Calculations on orthorhombic Nb$_4$CoNi$_5$Al$_2$ in Amm2 with r²SCAN+rVV10 (remark: doubtful: the cell and its end members may not have kept one structure) yield an enthalpy of mixing ΔH$_{mix}$ from the P63/mmc end members Nb$_2$Co$_3$Al and Nb$_2$Ni$_3$Al of -4.848 meV per atom.
Calculations on Nb4Co3Ni3Al2 in Pm with DFT-PBEsol (remark: doubtful: the cell and its end members may not have kept one structure) yield an enthalpy of mixing ΔH$_{mix}$ from the P63/mmc end members Nb$_2$Co$_3$Al and Nb$_2$Ni$_3$Al of -7.304 meV per atom.